DFT results

Compound  Space group  Case  Theory  Remark  Result
HfSSe  P63mc  +1.5% uniaxial strain along [1-100], other dimensions held  hybrid DFT (HSE06)  -  calculated lowest direct bandgap 2.348 eV
C8H7SbO2  P21  -  r2SCAN+D3(BJ)  -  calculated lowest direct bandgap 2.447 eV
Ta3Rh  Cmcm, #63  -  hybrid DFT (HSE06)  -  cell volume per atom 17 Å³/atom
CrRh4NiAl2  P4/mmm, #123  using the CrRh4NiGa2 cell parameters  DFT-PBEsol  doubtful  magnetic moment per atom 0.3 Bohr magnetons per atom
Mg3HfCo8  P3m1  -  MS-B86bl  -  magnetic moment per atom 0.9 Bohr magnetons per atom
ordered Sc0.5Ga0.5YN2  Cmmm, #65  -  LAK  -  mh* (harmonic average over directions) 0.393 m_e
V2InO6  C2/m, #12  +2.25% (001) biaxial strain  hybrid DFT (HSE06)  -  calculated energy band gap 0.0 eV
TiPdSi  Pnma, #62  -  MACE-MPA-0 (machine-learned potential)  -  incompressibility 162 GPa
BaSc2Te4O12  P-1, #2  -  mBEEF  doubtful: it includes the strain energy of another functional's geometry  formation energy per atom -2.2 eV atom⁻¹
ordered Hf0.75Zr0.25Se0.75Te1.25  P3m1, #156  under 3 GPa pressure  r2SCAN+D3(BJ)  -  calculated energy band gap 0.0 eV
Ga5AlP2Sb4  C2, #5  -  DFT (r2SCAN)  -  mh* (harmonic average over directions) 0.152 m_e
ZrRh6Al  P4/mmm  -  DFT-PBEsol  -  frequency of the lowest Γ-point optical mode (negative values denote imaginary frequencies) 115.2 1/cm
TiIn  P4/mmm  -  DFT (LDA)  -  electronic density of states near the Fermi level (within about 0.2 eV) 1.307 states/eV per atom; avg. Fermi velocity vF 2.729 10⁵ m/s
Hf6FeGa2  P-62m, #189  under 8 GPa pressure  DFT-PBEsol  -  cell volume per atom 18 Å³/atom
ordered AgBa0.5Sr0.25Ca0.25Bi  C2/m, #12  -  DFT (r2SCAN)  -  calculated energy band gap 0.0 eV
Mn2FeCoC4  I-4, #82  -3.6% strain applied along the [001] axis  DFT (r2SCAN)  -  magnetic moment per atom 0.2 Bohr magnetons per atom